Hf2TaS5Te [P3m1]; rVV10; DOS near E$_{F}$ (about ±0.2 eV): 0.386 states/eV per atom; VRH shear modulus G: 22.86 GPa; Hill-averaged Young's modulus: 57.22 GPa; C$_{11}$: 112.3 GPa; C$_{12}$: 26.52 GPa; C$_{13}$: 14.16 GPa
Sc4ZrCd5 [P4/mmm]; WC; DOS near E$_{F}$ (about ±0.2 eV): 1.083 states/eV per atom
TmMg3 [Pm-3m]; PBEsol+SOC; calculated VBM–CBM gap: 0.00 eV
YSiTe3 [P-31m]; DFT (PBEsol) (remark: doubtful: it includes the strain energy of another functional's geometry); E$_{f}$: -0.75 eV per atom
Ta3GaC2 [P63/mmc]; r2SCAN meta-GGA; length of lattice vector a: 3.097 Å; unit-cell edge length c: 19.00 Å; crystal density: 13.39 g cm⁻³; average nearest-neighbor distance ⟨d$_{NN}$⟩: 2.299 Å
Cd5SSeTe3 [Cm], +3% biaxial strain in the (001) plane; r2SCAN meta-GGA; calculated VBM–CBM gap: 0.88 eV
SbGaO3 [Pnma]; PET-OMat-S (machine-learned potential); average volume per atom: 11.8 Å³ per atom
C1 Sn4 [I4$_{1}$/amd, tetragonal]; HSE06 hybrid DFT; calculated VBM–CBM gap: 0.00 eV
Au6CuAl2 [C2/m], +3.6% biaxial strain in the (001) plane; HSE06 hybrid DFT; DOS near E$_{F}$ (about ±0.2 eV): 0.246 states/eV per atom
antifluorite K$_{2}$ReCl$_{6}$; PBEsol0 (remark: not the ground state); net magnetization: 0.33 μB/atom
Heusler MnPd$_{2}$In, +1% (001) biaxial strain; r2SCAN meta-GGA; ⟨σ$_{∥}$⟩ (tension positive): 0.606 GPa
CdHg2ZnTe4 [R3m], on the lattice of PbHg2ZnTe4; HSE06 hybrid DFT; calculated VBM–CBM gap: 0.00 eV
TiSn3Se8, sheet, +0.75% uniaxial strain in its plane, at right angles to a shortest lattice vector; HSE06 hybrid DFT; transverse in-plane strain ε$_{trans}$: -0.153 %
Au1 C4 Nb8 Sn3 [Imm2, orthorhombic]; PET-OMAD-S (machine-learned potential); average volume per atom: 15.3 Å³ per atom
B11 TiAu [P4/nmm, tetragonal], -2% (001) biaxial strain; DFT-LDA; DOS near E$_{F}$ (about ±0.2 eV): 0.508 states/eV per atom; average v$_{F}$: 4.160 10⁵ m/s; ⟨σ$_{∥}$⟩ (tension positive): -3.661 GPa
Pt5Ni3 [Cmmm], spins ferromagnetic; r2SCAN meta-GGA; net magnetization: 0.55 μB/atom
Al4 As4 In3 P3 [R3m, rhombohedral]; DFT (PBEsol); direction-averaged hole mass m$_{h}$ (harmonic mean): 0.195 m0
Cs2PdO2 [Immm]; DFT (PBEsol); average electron effective mass: 1.12 m0
Fe5 Ni3 Pd1 Pt1 [Amm2, orthorhombic]; WC; calculated VBM–CBM gap: 0.00 eV
Co4 Ni3 Pt3 [P3m1, trigonal]; DFT (PBEsol); average volume per atom: 12.2 Å³ per atom
Bi1 Ca1 Cs1 [P4/nmm, tetragonal], at 3 GPa; SevenNet-l3i5 (machine-learned potential); average volume per atom: 39.6 Å³ per atom
Ag4 Au5 Sb1 [P3m1, trigonal]; SOGGA; DOS near E$_{F}$ (about ±0.2 eV): 0.270 states/eV per atom
C$_{8}$H$_{4}$Sb$_{2}$ [P2$_{1}$/c, monoclinic]; HSE06+D3; calculated E$_{g}$ (direct): 1.426 eV
K1 Sc1 Te4 [P4/nbm, tetragonal]; PET-OMat-S (machine-learned potential); min. optical phonon freq. at Γ (imag. as negative): 45.16 1/cm